Simulation summary

A (10-17)-oriented surface of ordered Ba0.5Sr0.5O in R-3m, no. 166 was studied in r2SCAN, where its E_surf equals 0.7 J/m².

Within r2SCAN, the (10-10) surface of Zr3N in P63/mmc is found to have an E_surf of 1.8 J/m².

Within r2SCAN+rVV10, a (211)-oriented surface of Mo7SF48 in Im-3m, no. 229 is found to have an E_surf of 1.2 J/m².

Within r2SCAN+rVV10, a (100)-oriented surface of BaZn2Sb2 in Pnma, no. 62 is found to have an E_surf of 0.7 J/m².

A (210)-oriented surface of TiBe12 in I4/mmm, no. 139 was studied in r2SCAN, where its E_surf equals 2.6 J/m².

The (017) surface of PdPt4 in Immm was studied in r2SCAN, where its E_surf equals 1.7 J/m².

A (010)-oriented surface of BaYCuTe3 in Cmcm, no. 63 was studied in r2SCAN, where its E_surf equals 0.5 J/m².

A (001)-oriented surface of Sr4PdCu3 in Pmm2, no. 25 was studied in r2SCAN, where its E_surf equals 0.4 J/m².

Within PBEsol, a (121)-oriented surface of Sc5Si4 in Pnma, no. 62 is found to have an E_surf of 1.6 J/m².

Within r2SCAN+rVV10, a (321)-oriented surface of Gd4As3 in I-43d, no. 220 is found to have an E_surf of 1.2 J/m².

A (100)-oriented surface of wakefieldite (YVO4) was studied in r2SCAN, where its E_surf equals 0.6 J/m².

Within r2SCAN+rVV10, the (01-1) surface of Hg8Zn3MoTe12 in P1 is found to have an E_surf of 0.3 J/m².